Simulation summary

Compound  Symmetry  Method  Remark  Formation energy per atom [eV atom⁻¹]
Ti3VC2N2  Cm, No. 8  BEEF-vdW  doubtful: it includes the strain energy of another functional's geometry  -1.15
ThOsSi3  I4mm  r²SCAN+rVV10  doubtful: it includes the strain energy of another functional's geometry  -0.71
HfPo  P6_3/mmc, No. 194  MS-PBEl  doubtful: it includes the strain energy of another functional's geometry  -0.17
Ba2HfSe4  I4/mmm, No. 139  LDA  doubtful: it includes the strain energy of another functional's geometry  -1.74
Ca4Ir4Ga2SiGe  I4mm, No. 107  GAM  -  -0.44
ScTi3Co6Ni2  R3m, No. 160  SOGGA  doubtful: it includes the strain energy of another functional's geometry  -0.31
NbMo  Pm-3m  r²SCAN  -  -0.14
Ta2Sn  I4/mmm, No. 139  HSE06  doubtful: it includes the strain energy of another functional's geometry  -0.10
BaAgCuSeS  C2/m  r²SCAN+SOC  -  -1.04
SrAl  P6_3/mmc, No. 194  HSE06  doubtful: it includes the strain energy of another functional's geometry  -0.22
Li2MgTiO4  I-4m2  MACE-MPA-0 (machine-learned potential)  -  -2.75
MgRuO4  P2/c, No. 13  PBEsol  -  -1.50